Computed values

B3LYP-D4/C-PCM predicts that the first transition state in the aqueous cleavage of the Ge-Si bond of Ge(SiH3)(OH)2-SiH3 (a cluster model of SiGe) by water (helped by NH3) (3 further explicit waters, etchant at 1 mol/L, associative path; at this point: Ge-O forms and H transfer) has a r(Ge–Si_leaving) of 2.392 angstrom, an imaginary-mode frequency ν_i (magnitude) of 539 cm-1, an interatomic distance r(Ge-O) for the developing bond of 2.558 angstrom and an angle of the bond being formed to the leaving-group bond of 78 deg.
scalar-relativistic LDA predicts that an isolated pair of neutral P and Se atoms (lowest electronic state found, relative to the separate atoms) (remark: not checked against measurements) has a two-body interaction energy at 1.8 Å separation of -4.098 eV and a two-body interaction energy at 2 Å separation of -5.116 eV.
HSE06 on r²SCAN geometries gives a Ga atom (neighbours O at 1.81, 1.82, 1.82 and 1.92 Å; nearest metal Zn at 2.89 Å; 2.36 Å from the defect) at interstitial H (charge +1; as a hydroxyl; nearest metals Ga at 2.4 Å, Zn at 2.6 Å, Ga at 2.6 Å, In at 2.7 Å and In at 2.7 Å) in a-InGaZnO4 (cooling rate 270 K/ps) (remark: such values missed their lab check; a learned potential made the glass) a ⁷¹Ga quadrupolar coupling constant C_Q of 26.5 MHz and a η_Q of 0.49.
B2GP-PLYP-D3(BJ)//ωB97X-D3(BJ) gives the gas-phase dissociative electron attachment e⁻ + ZrCp(OH) → ZrCp⁻ + OH (remark: not checked against measurements) a thermodynamic threshold energy at 0 K of 5.15 eV.
GGA-PBEsol gives the titanium adatom on the aluminum-terminated (103) face of D022-type Al3Ti (ideal cut, lowest-energy termination) (remark: not checked against measurements; its lowest form is Ti on Al's site plus Al adatom; may include the magnetism of the slab's underside; uses lower magnetic states in which it wasn't relaxed; this ideal face wouldn't be stable in equilibrium) a ΔE_f^eff vs. stoichiometric bulk at 300 °C of 1.00 eV.
HSE gives Cl on Se's site in free-standing monolayer 2H-WSe2 (remark: such sites, shapes and spins missed their lab check) a N_↑ − N_↓ (q = -1) of 0.0 μ_B, a nearest-neighbor distance of the Cl atom (to W) in the -1 charge state of 2.56 angstrom and a Bader (QTAIM) charge of the Cl atom, q = -1 of -0.58 e.
HSE06 on r²SCAN+rVV10 geometries gives Dy-substituted GaN in the zinc blende structure, with a Dy cation site fraction of 33.3% (stress-free, one quasi-random Ga32Dy16N48 cell) (remark: not checked against measurements; 4f levels left out) a ΔE_VBM with respect to the wurtzite phase (aligned at anion sites) of 0.01 eV and a CBM relative to wurtzite CBM (aligned at the anions) of -0.07 eV.
r²SCAN+rVV10 predicts that a freestanding (010)-oriented ZrO2 thin film 4 cation layers thick, cut from the ferroelectric orthorhombic Pca2_1 phase (polar axis c, with 2 H2O taken up on each face per 27 Å² cell) (remark: not checked against measurements; it may have no barrier to the lower form; only metastable) has a formation energy relative to monoclinic P21/c bulk and gas-phase H2O at 0 K of -19.2 meV per cation and a ΔE above the lowest-energy configuration found for the same film of 7 meV per cation.
rev-vdW-DF2//r²SCAN+rVV10 predicts that the reaction O-[C4H12NSi]* + HfCl4 → O-HfCl3* + [C4H12NSi]Cl at a full inhibitor layer of bis(dimethylamino)dimethylsilane (bound by SiMe2(NMe2)2 + H* → SiC4H12N* + C2H7N; 1.8 per nm²), less one molecule per cell, on a-Al2O3 with a surface OH coverage of 7.2 per nm² (1.11 nm² cell) (remark: not checked against measurements; an unconfirmed saddle; one patch of a glass that a learned potential made; the slab has a lower form) has a TS energy relative to separated reactants of 0.16 eV and an energy barrier with respect to the adsorbed state of 2.41 eV.
HSE gives an interstitial Fe atom in α-quartz SiO2 in P3_221 (net spin 3 μB at charge +1 and 4 μB at charge 0, in a metastable form at charge +1) (remark: such values missed their lab check) a Franck–Condon energy E_FC in final charge state +1, from the ground-state geometry of initial charge state 0 of 3.52 eV.
harmonic transition-state theory on r²SCAN+rVV10//rev-vdW-DF2 predicts that isomerization of the cyclic adsorbate cyclo[CCCH(O)CHCH]* to ring-opened CCHCHCH(C)O* on Ru(10-11) (remark: the same calculation in rev-vdW-DF2 missed its lab check on barriers; the saddle has no imaginary mode on a rigid slab; DFT didn't follow the whole path) has a log10 of the forward rate coefficient in s⁻¹ at 200 °C of 9.4, a log10 of the forward rate coefficient in s⁻¹ at 300 °C of 10.2, a log10 of the forward rate coefficient in s⁻¹ at 400 °C of 10.7 and a log10(k_−1/s⁻¹), reverse step, T = 300 °C of 2.3.
transition-state theory on r²SCAN-D4//PBE0-D3(BJ) predicts that the gas-phase reaction Y(OtBu)3 + NH3 → Y(NH2)(OtBu)2 + tBuOH (remark: not checked against measurements; the saddle lies below the separated products; the reactants first form a complex; the barrier from the reactants' complex may be much higher) has a log10 of the rate per molecule in s⁻¹ at a co-reactant partial pressure of 100 Pa and 200 °C of -0.8, a log10 of the rate per molecule in s⁻¹ at a co-reactant partial pressure of 100 Pa and 300 °C of 0.8 and a log10 of the rate per molecule in s⁻¹ at a co-reactant partial pressure of 100 Pa and 400 °C of 2.0.
RPBE predicts that C at the Cu(111)/TaN(0001) coincidence interface with Ta-terminated WC-type TaN (one solute atom per 0.66 nm², matched at 4:3 surface cells, rotated by 30°, TaN strained by -0.6% and -0.6%) (remark: not checked against measurements; an idealized interface, with no sites tried inside the TaN; the two sides sheared, so it depends on the coverage) has a lowest segregation energy, referenced to an interstitial site in bulk Cu (negative values favour segregation) of -2.03 eV.
PBEsol on r²SCAN geometries predicts that substitutional Rh on the Ru site in amorphous Ru46W28N26 (mean over sites) (remark: not checked against measurements; a learned potential made the glass; only 2 sites gave a value; sites were chosen for an easy hop of the host's atom) has a dopant–vacancy pair binding energy, adjacent Ru vacancy, positive if attractive of 0.12 eV.
PBEsol + dilute-defect thermodynamics predicts that a Sc vacancy in ScAl2 in Fd-3m (remark: the same calculation in r2SCAN missed its lab check on diffusion in compounds) has an apparent defect formation energy at 300 °C, stoichiometric composition of 2.11 eV, an effective formation energy at 300 °C with 0.2 at.% excess Al of 1.17 eV and an effective formation energy at 300 °C with 0.2 at.% excess Sc of 3.06 eV.
ωB97M-V//ωB97X-D3(BJ) gives gaseous W(CO)5 (name: pentacarbonyltungsten) (remark: not checked against measurements; far from the other functionals) a vertical ionization energy of 8.08 eV and an IP_ad of 7.90 eV.
PBE0-D3(BJ)//ωB97X-D3(BJ) predicts that gaseous LaF2⁻ (singlet, anion of: lanthanum difluoride) (remark: the ion may have a lower form) has an electronic energy difference (triplet minus singlet) of 0.32 eV.
optB88-vdW//r²SCAN+rVV10 predicts that the reaction N-H* + MoCl5 → N-MoCl4* + HCl at a full inhibitor layer of benzoic acid (bound by PhCOOH + NH2* → C7H5O2* + NH3; 4.3 per nm²), less one molecule per cell, on amorphous Si3N4 with 4.3×10¹⁴ cm⁻² NH2 and 4.3×10¹⁴ cm⁻² NH (1.16 nm² cell) (remark: not checked against measurements; its edge-sharing tetrahedra may be unusually reactive; one patch of a glass that a learned potential made; the slab has a lower form) has a TS energy relative to separated reactants of 1.21 eV, an energy barrier with respect to the adsorbed state of 2.06 eV, an inhibitor-induced shift in transition-state energy (inhibited minus uninhibited surface, each at its best site) of 2.23 eV, an E(adsorbed products) − E(separated reactants) of 0.70 eV and an overall energy change of reaction from isolated reactants to isolated products of -0.08 eV.
ωB97M-V/SMD//B3LYP-D4 predicts that the second transition state in the aqueous cleavage of the Si-Si bond of Si(SiH3)2F-SiH3 (a cluster model of silicon) by HF2⁻ (3 further explicit waters, etchant at 1 mol/L, associative path; at this point: Si-F forms, Si-Si breaks and 2 H transfers) has a Wiberg bond index (WBI) for the Si-Si bond to the departing group of 0.06, an intrinsic atomic orbital partial charge on the central silicon atom of 1.13 e, an IAO charge q(Si) of the leaving atom of -0.26 e and a WBI(Si–F, forming) of 0.06.
r²SCAN gives an H atom (neighbours In at 1.77 Å (which has 4 O); nearest O at 2.56 and 2.58 Å) at interstitial H (charge -1; as H on metal; nearest metals In at 1.8 Å, In at 2.5 Å, In at 2.9 Å, Zn at 3.3 Å and Zn at 3.5 Å) in a-In–Ga–Zn–O with cation ratio In:Ga:Zn = 4:1:1 (remark: such values missed their lab check, which had only other elements; a learned potential made the glass; usually not the lowest form at this charge; includes a lasting rearrangement of the glass) an electric quadrupole coupling constant C_Q of the ²H nucleus of 0.057 MHz and a η_Q of 0.03.
transition-state theory on r²SCAN+rVV10 predicts that one Xe atom in phosphosilicate glass (PSG) with P:Si = 1:8 (Si32P4O74 model) (at one cell's bottleneck, in a ring of 9 Si, 1 P and 10 O atoms, centred 2.3 Å from the nearest atom of the undisturbed glass, closest contact Xe to O 2.79 Å) (remark: not checked against measurements; the glass is a bond-switching model; uncertain by an order of magnitude or more; a real film may be far more permeable) has a log10(P in mol/m/s/Pa) for the given cell, dilute-gas regime, 25 °C of -54.2, a log10(P in mol/m/s/Pa) for the given cell, dilute-gas regime, 200 °C of -39.5, a log10(P in mol/m/s/Pa) for the given cell, dilute-gas regime, 400 °C of -32.1 and a log10(P in mol/m/s/Pa) for the given cell, dilute-gas regime, 900 °C of -24.5.
PW6B95-D3(BJ) on a saddle from the learned potential OrbMol-v2 predicts that the gas-phase reaction Si(CH3)2(N(CH3)2)2 + Si(NH2)4 → Si(CH3)2(NH2)(N(CH3)2) + Si(NH2)3(N(CH3)2) (second reactant: a molecular model of an amino group; surface modeled: silicon nitride) (remark: not checked against measurements; DFT didn't confirm this saddle) has a saddle-point electronic energy relative to the reactant asymptote on the singlet PES (step 2 of 2) of 87.1 kJ/mol.
rev-vdW-DF2 predicts that the saddle point for F migration into the Si-terminated (111) surface of CoSi2 (the most weakly bound atom of an adsorbed layer of 4.0 F atoms/nm² (2 per cell), with the others left on the surface, between its most stable site on the surface and that up to 2.58 Å deep) has a vibrational wavenumber of F in the frozen host (lower of two modes normal to the path) of 240 cm-1 and a frozen-host vibration frequency of the fluorine atom for the harder of its two modes transverse to the path of 285 cm-1.
r²SCAN predicts that a free-standing 1.21 nm thick (100) film of NbAs in I41md (7 atomic layers, 300 K, current along [010], by projection on atomic spheres) (remark: magnetic here, unlike the bulk, perhaps spuriously; functionals differ widely on its moments; very sensitive to the Fermi level) has a layer-resolved ballistic conductance fraction (layer 1 from the top, mixed Nb–As plane) of 21.4 %, a layer-resolved ballistic conductance fraction (layer 2 from the top, mixed Nb–As plane) of 12.8 %, a layer-resolved ballistic conductance fraction (layer 3 from the top, mixed Nb–As plane) of 12.1 %, a layer-resolved ballistic conductance fraction (layer 4 from the top, mixed Nb–As plane) of 7.4 %, a layer-resolved ballistic conductance fraction (layer 5 from the top, mixed Nb–As plane) of 12.0 % and a layer-resolved ballistic conductance fraction (layer 6 from the top, mixed Nb–As plane) of 12.8 %.